Calculated properties

MgRu2P [Cmcm] was studied in r²SCAN, where its nearest-neighbour Ru–P distance equals 2.30 Å and its nearest-neighbour Mg–P distance equals 2.67 Å.
ordered Mg7In0.5Al0.5 [P4/mmm] was studied in r²SCAN, where its bare Drude plasma energy equals 7.33 eV, its lowest principal unscreened plasma frequency equals 7.27 eV, its lowest plasmon energy equals 11.30 eV, its plasmonic figure of merit −ε′/ε″ at 633 nm equals 2.6, its percentage of solar radiation absorbed by an opaque slab equals 11 % and its visible transmittance T_vis at a film thickness of 10 nm equals 22 %.
Within r²SCAN, TiPt2Ga2 [Pmmn] is found to have an ε″ (interband, 3 eV) of 16 and an ε″ (interband, 5 eV) of 9.8.
CuPS3Tl [P2_1/c] was studied in r2SCAN + spin-orbit coupling, where its magnitude of the valence-band spin splitting equals 0.00 meV, its k-linear spin-splitting coefficient of the valence band equals 0.00 eV Å, its spin splitting of the conduction band equals 0.00 meV and its spin-splitting strength α in the conduction band equals 0.00 eV Å.
Ba2CaF2O2 [I4/mmm] was studied in r2SCAN shifted to the HSE06 gap, where its refractive index in the long-wavelength limit equals 1.74, its electronic dielectric constant equals 3.01, its n at 589 nm equals 1.76, its long-wavelength Δn equals 0.010, its birefringence at a wavelength of 589 nm equals 0.010 and its Abbe number equals 40.
CePm3Rb4S8 [R-3m] was studied in r2SCAN+rVV10, where its occupation n_4p per Rb atom equals 6.0, its VBM-referenced center of mass of the occupied Rb 4p partial DOS equals -11.85 eV, its occupation n_5d per Ce atom equals 1.7, its occupation n_4f per Ce atom equals 1.2, its VBM-referenced center of mass of the occupied Ce 4f partial DOS equals -0.29 eV and its occupation n_5d per Pm atom equals 1.8.
In3Na3O8Sn [R-3m] was studied in r2SCAN shifted to the HSE06 gap, where its direct absorption edge (α = 1 μm⁻¹) equals 4.25 eV, its computed E_onset − Eg equals 0.45 eV, its direct absorption edge (α = 10 μm⁻¹) equals 4.74 eV, its α at 589 nm (direct transitions only) equals 0.00 per μm and its ideal solar cell efficiency η (thickness L = 0.5 μm, direct absorption) equals 0.0 %.
Within r2SCAN+rVV10, As2La4Sn [I-42d] is found to have a magnetisation μ0M of 0.031 T and a spin polarization of the density of states at the Fermi level of 2 %.